First-principles data

gas-phase electron-impact dissociative ionization GeHI2 + e⁻ → H⁺ + GeI2 + 2e⁻ by r2SCAN-D4//ωB97X-D3(BJ) (remark: not checked against measurements) → thermochemical threshold energy at 0 K 15.19 eV
gas-phase dissociative electron attachment e⁻ + InMe2(NSi2H6) → InMe(NSi2H6) + CH3⁻ by ωB97M-V//ωB97X-D3(BJ) (remark: not checked against measurements) → thermochemical threshold energy at 0 K 2.70 eV
dissociative attachment process e + GeH3F → F⁻ + GeH3 in the gas phase by PBE0-D3(BJ)//ωB97X-D3(BJ) (remark: not checked against measurements) → thermochemical threshold energy at 0 K 1.97 eV
gas-phase dissociative ionization e⁻ + PtMe(cod) → PtMe⁺ + cod + 2 e⁻, cod: 1,5-cyclooctadiene by ωB97M-V//ωB97X-D3(BJ) (remark: not checked against measurements; far from the other functionals; spin-contaminated; lacks the spin-orbit correction) → thermochemical threshold energy at 0 K 10.93 eV
electron-impact cracking of CF3COOH gas to CF3CO⁺ + OH + 2e⁻, parent molecule: trifluoroacetic acid by B2GP-PLYP-D3(BJ)//ωB97X-D3(BJ) (remark: this method's mean absolute error is over its lab check's limit) → thermochemical threshold energy at 0 K 13.18 eV
the gas-phase dissociative electron attachment e⁻ + MoCl5(SMe) → MoCl5 + SMe⁻ by PBE0-D3(BJ)//ωB97X-D3(BJ) (remark: not checked against measurements) → thermochemical threshold energy at 0 K -0.85 eV
gas-phase dissociative electron attachment e⁻ + Sb(OEt)2 → Sb(OEt) + OEt⁻ by PBE0-D3(BJ)//ωB97X-D3(BJ) (remark: not checked against measurements) → thermochemical threshold energy at 0 K 1.22 eV
the gas-phase dissociative electron attachment e⁻ + InH3(PH3) → InH3⁻ + PH3 by r2SCAN-D4//ωB97X-D3(BJ) (remark: not checked against measurements) → thermochemical threshold energy at 0 K -0.23 eV